First-principles data

Task: estimate the r2SCAN+rVV10 result for C$_{12}$H$_7$CeN$_2$O$_7$ (Cc, no. 9).
Answer: opposite-spin valence band edge below the VBM 2.13 eV and onset of opposite-spin states above the bottom of the conduction band 0.04 eV

Task: estimate the DFT-r2SCAN result for Li$_2$UNpN$_4$ (lithium uranium neptunium nitride) (I$\bar{4}$m2, no. 119).
Answer: opposite-spin valence band edge below the VBM 0.98 eV and onset of opposite-spin states above the bottom of the conduction band 0.08 eV

Q: What does r2SCAN+U give for orthorhombic bismuth manganese trioxide?
A: The opposite-spin valence band edge below the VBM is 0.59 eV.

Task: estimate the r2SCAN+rVV10 result for Rb4UPu3S8 (R-3m).
Answer: opposite-spin valence band edge below the VBM 2.41 eV and onset of opposite-spin states above the bottom of the conduction band 0.73 eV